First-principles data

Q: What does LAK on r²SCAN geometries give for an O atom (bonded to 1 In, 1 Ga and 2 Zn; 3.94 Å from the defect) at interstitial H (charge -1; as H on metal; nearest metals Zn at 1.6 Å, Zn at 1.7 Å, Ga at 2.7 Å, Zn at 3.1 Å and In at 3.1 Å) in low-density amorphous InGaZnO4 (5.24 g/cm³) (remark: such values missed their lab check; a learned potential made the glass; usually not the lowest form at this charge)?
A: The C_Q (e²qQ/h) of ¹⁷O is 2.17 MHz.